When an In atom (bonded to 6 O at 2.09 to 2.48 Å) in non-crystalline In-Ga oxide of metal composition In:Ga = 2:1 (pristine structure from quench run 8) is calculated with HSE06 on r2SCAN geometries (remark: such values missed their lab check, which had only other elements; a learned potential made the glass), the C_Q (e²qQ/h) of ¹¹⁵In is 271 MHz. When an In atom (bonded to 5 O; 2.78 Å from the defect) at interstitial H (charge +1; as a hydroxyl; nearest metals Zn at 2.3 Å, In at 2.6 Å, In at 2.7 Å, In at 2.7 Å and In at 2.8 Å) in amorphous In-Zn oxide (In:Zn = 2:1) is calculated with LAK on r2SCAN geometries (remark: such values missed their lab check, which had only other elements; a learned potential made the glass; the structure isn't a minimum in HSE06), the C_Q (e²qQ/h) of ¹¹⁵In is 280 MHz. We ran DFT-r2SCAN on an In atom (bonded to 5 O; to 6 O without the defect; 2.48 Å from the defect) at an O vacancy (charge +2; the missing O was bonded to 4 In; nearest metals In at 2.5 Å, In at 2.5 Å, In at 2.5 Å, In at 2.7 Å and In at 3.5 Å) in glassy In₂O₃ (remark: such values missed their lab check, which had only other elements; a learned potential made the glass) and found that its C_Q (e²qQ/h) of ¹¹⁵In is 244 MHz and its η (EFG) is 0.85. When an In atom (bonded to 6 O; to 5 O without the defect; 3.93 Å from the defect) at an O vacancy (charge +2; the missing O was bonded to 3 In and 1 Ga; nearest metals In at 2.4 Å, In at 2.4 Å, Ga at 2.5 Å, In at 2.6 Å and Ga at 3.1 Å) in non-crystalline In-Ga oxide of metal composition In:Ga = 1:1 is calculated with LAK on r2SCAN geometries (remark: such values missed their lab check, which had only other elements; a learned potential made the glass; includes a lasting rearrangement of the glass), the C_Q (e²qQ/h) of ¹¹⁵In is -279 MHz. When an In atom (bonded to 5 O at 2.07 to 2.26 Å) in amorphous In-Zn oxide (In:Zn = 5:1) (defect-free, quenched sample 3) is calculated with HSE06 on r2SCAN geometries (remark: such values missed their lab check, which had only other elements; a learned potential made the glass), the C_Q (e²qQ/h) of ¹¹⁵In is 196 MHz.